Calculated properties

With DFT (r2SCAN), we obtain for the (0001) trigonal Hg4Ti2Te3S surface (P-3m1) an E_surf of 0.05 J m-2. Calculations on orthorhombic CaMgGe (calcium magnesium germanide) (Pnma) with DFT (r2SCAN) yield a magnetic moment per atom of 0.00 μB/atom. Calculations on tetragonal LuZn(PO4)(SO4) (I-4m2) with DFT (r2SCAN) yield a computed band gap of 4.73 eV. With r2SCAN+U, we obtain for monoclinic CaLaNiTaO6 (P2_1) a density ρ of 6.97 g/cc and an energy relative to competing phases of -11 meV per atom. Calculations on monoclinic Ti2ZnSb3 (titanium zinc antimonide) (C2/m) with DFT (r2SCAN) yield a density ρ of 6.69 g/cc, an energy relative to competing phases of 29 meV per atom, a cohesive energy of 3.46 eV per atom and a density of states at the Fermi level of 0.52 per eV per atom. With DFT (r2SCAN), we obtain for Ti5Hg2Al4 (I4/mmm) an E_f of -0.32 eV per atom. Calculations on trigonal Ni-Ir-Ga compound Ni2IrGa3 (P-3m1) with DFT (r2SCAN) yield an E_f of -0.35 eV per atom. With r2SCAN+rVV10, we obtain for cubic Li2HgCl4 (lithium mercury chloride) (Fd-3m) a V/N of 21.4 A^3/atom. With DFT (r2SCAN), we obtain for tetragonal Sc4Ti2Cu8Be12Zn3 (I4/mmm) a shear modulus μ of 90 GPa and a modulus of elasticity of 217 GPa. With r2SCAN+U+rVV10, we obtain for the (10-1) surface plane of rhombohedral LiCrF6 (lithium chromium fluoride) (R-3) an E_surf of 0.22 J m-2. With DFT (r2SCAN), we obtain for cubic Rb3BiO3 (rubidium bismuth oxide) (P2_13) a computed band gap of 3.62 eV. Calculations on cubic Ra2CeRuO6 (radium cerium ruthenium oxide) (Fm-3m) with hybrid DFT (HSE06) yield a computed minimum direct band gap of 1.88 eV.